Simulation summary

Pt₃Al₄ in C2/m, No. 12 was studied in DFT (r2SCAN), where its DOS near EF (about ±0.4 eV) equals 0.286 states/eV per atom.